Simulation summary

According to r2SCAN, Ag2BeSnS4 (space group I-4, No. 82) has an elastic stiffness C11 of 88.0 GPa, an elastic stiffness C12 of 58.3 GPa, an elastic stiffness C13 of 56.8 GPa, an elastic stiffness C33 of 77.2 GPa, an elastic stiffness C44 of 23.3 GPa and an elastic stiffness C66 of 32.9 GPa.